Calculated properties

gaseous norbornadiene⁺, doublet, cation of: bicyclo[2.2.1]hepta-2,5-diene by ωB97X-D3(BJ) => length of the shortest C-C bond 1.379 Å, longest C–C bond distance 1.546 Å, minimum bond length d_min(C–H) 1.093 Å, largest carbon–hydrogen bond length 1.100 Å